Calculated properties

## 3C polytype of SiC (F-43m) with beryllium substituting for 3.12% of the carbon at a dopant density of 1.5×10²¹ cm⁻³, periodic array of neutral dopants, at the undoped r2SCAN lattice, site symmetry -42m, no spin-orbit coupling
HSE06 on r²SCAN geometries results
remark: not checked against measurements; another form is close in energy, and other methods may prefer it; the valence band edge is ill-defined
calculated mean energy of the lowest minority-spin impurity band in the gap above the valence band edge: 0.88 eV
calculated minimum energy of the lowest spin-minority impurity band in the band gap, measured from the valence band maximum: 0.88 eV
calculated lowest spin-minority gap impurity band, upper edge above the VBM: 1.20 eV
occupation of the lowest in-gap minority-spin impurity band: 100 %
fraction on Be of the lowest minority-spin impurity band in the gap: 26 %
contribution of the neighbors of Be to the lowest minority-spin impurity band in the gap: 29 %

## C-doped AlN (P63mc, 1.39% of Al sites substituted, 6.7×10²⁰ cm⁻³), periodic array of neutral dopants, at the undoped r2SCAN lattice, site symmetry m, no spin-orbit coupling
LAK on r²SCAN geometries results
remark: not checked against measurements; another form is close in energy, and other methods may prefer it
calculated mean energy of the lowest minority-spin impurity band in the gap above the valence band edge: 1.05 eV
calculated minimum energy of the lowest spin-minority impurity band in the band gap, measured from the valence band maximum: 1.04 eV
calculated lowest spin-minority gap impurity band, upper edge above the VBM: 1.06 eV
occupation of the lowest in-gap minority-spin impurity band: 100 %
fraction on C of the lowest minority-spin impurity band in the gap: 0.0 %
contribution of the neighbors of C to the lowest minority-spin impurity band in the gap: 69 %